DFT results

| crystal | symmetry | functional | result |
|---|---|---|---|
| MoOF3 | Cm | r²SCAN+U+rVV10 | rms displacement along one axis at 298 K (Mo) 0.072 Å; rms displacement along one axis at 298 K (O) 0.094 Å; rms displacement along one axis at 298 K (F) 0.117 Å |
| AgBiCu$_{2}$F$_{8}$ | I422, no. 97 | r²SCAN | rms displacement along one axis at 298 K (Ag) 0.117 Å; rms displacement along one axis at 298 K (Bi) 0.089 Å; rms displacement along one axis at 298 K (Cu) 0.105 Å; rms displacement along one axis at 298 K (F) 0.146 Å |
| CaBi$_{2}$HfO$_{6}$ | R3, no. 146 | r²SCAN | rms displacement along one axis at 298 K (Ca) 0.086 Å; rms displacement along one axis at 298 K (Bi) 0.091 Å; rms displacement along one axis at 298 K (Hf) 0.075 Å; rms displacement along one axis at 298 K (O) 0.099 Å |
| RbVO$_{2}$(IO$_{3}$)$_{2}$ | P$\bar{1}$, no. 2 | r²SCAN | rms displacement along one axis at 298 K (Rb) 0.151 Å; rms displacement along one axis at 298 K (V) 0.110 Å; rms displacement along one axis at 298 K (I) 0.110 Å; rms displacement along one axis at 298 K (O) 0.140 Å |
| Sr$_{2}$Mn$_{2}$SnO$_{8}$ | C2/m, no. 12 | r²SCAN+U | rms displacement along one axis at 298 K (Sr) 0.075 Å; rms displacement along one axis at 298 K (Mn) 0.062 Å; rms displacement along one axis at 298 K (Sn) 0.063 Å; rms displacement along one axis at 298 K (O) 0.079 Å |
| Mn$_{6}$OF$_{11}$ | C2, no. 5 | r²SCAN+U | rms displacement along one axis at 298 K (Mn) 0.091 Å; rms displacement along one axis at 298 K (O) 0.115 Å; rms displacement along one axis at 298 K (F) 0.120 Å |
| Mg$_{2}$Sn$_{2}$As$_{3}$P | C2, no. 5 | r²SCAN+rVV10 | rms displacement along one axis at 298 K (Mg) 0.119 Å; rms displacement along one axis at 298 K (Sn) 0.102 Å; rms displacement along one axis at 298 K (As) 0.105 Å; rms displacement along one axis at 298 K (P) 0.103 Å |
| MgCd4Te5 | R3m | r²SCAN+rVV10 | rms displacement along one axis at 298 K (Mg) 0.149 Å; rms displacement along one axis at 298 K (Cd) 0.163 Å; rms displacement along one axis at 298 K (Te) 0.141 Å |
| Rb$_{2}$Pt$_{3}$S$_{4}$ | Fmmm, no. 69 | r²SCAN+rVV10 | rms displacement along one axis at 298 K (Rb) 0.160 Å; rms displacement along one axis at 298 K (Pt) 0.117 Å; rms displacement along one axis at 298 K (S) 0.127 Å |
| Mg2InMoO6 | P1 | r²SCAN+U | rms displacement along one axis at 298 K (Mg) 0.074 Å; rms displacement along one axis at 298 K (In) 0.065 Å; rms displacement along one axis at 298 K (Mo) 0.056 Å; rms displacement along one axis at 298 K (O) 0.075 Å |
| ZnIn2Te2S2 | P1 | r²SCAN+rVV10 | rms displacement along one axis at 298 K (Zn) 0.124 Å; rms displacement along one axis at 298 K (In) 0.119 Å; rms displacement along one axis at 298 K (Te) 0.115 Å; rms displacement along one axis at 298 K (S) 0.116 Å |
| C$_{5}$H$_{9}$N$_{2}$O$_{8}$Tm | C222$_{1}$, no. 20 | r²SCAN+rVV10 | rms displacement along one axis at 298 K (N) 0.192 Å; rms displacement along one axis at 298 K (H) 0.271 Å; rms displacement along one axis at 298 K (Tm) 0.091 Å; rms displacement along one axis at 298 K (C) 0.145 Å; rms displacement along one axis at 298 K (O) 0.149 Å |